First-principles data

1. (11$\bar{2}$0) CSi$_3$ surface in R3m, No. 160, 6.7 Å thick layer: PBEsol near-Fermi-level density of states (DOS, window half-width ≈ 0.2 eV) 0.339 states/eV per atom
2. In, slab model of the (001) surface, t ≈ 11 Å, outermost In atoms replaced with Al: PBEsol (remark: doubtful: the k-mesh, or the interpolation on it, may be too coarse) near-Fermi-level density of states (DOS, window half-width ≈ 0.2 eV) 0.601 states/eV per atom
3. VTiO$_4$ in Cmmm, No. 65: LDA near-Fermi-level density of states (DOS, window half-width ≈ 0.2 eV) 0.494 states/eV per atom, spin polarization around the Fermi energy 97.70 %, max. atomic spin moment m$_s$ 1.026 μ_B
4. SnGe$_2$ in P$\bar{3}$m1, No. 164: PBE near-Fermi-level density of states (DOS, window half-width ≈ 0.2 eV) 0.155 states/eV per atom